r2SCAN gives Ge2 S2 Te1 [Cc, monoclinic] a volume of 36 A^3/atom. HSE06 predicts that BeHg3S2Se2 [Fmm2] has a volume of 24 A^3/atom. MACE-MPA-0 (machine-learned potential) predicts that Mg1 O2 [Immm, orthorhombic] has a volume of 10 A^3/atom. HSE12s gives La1 Si1 Zn1 [P6<sub>3</sub>/mmc, hexagonal] a volume of 23 A^3/atom.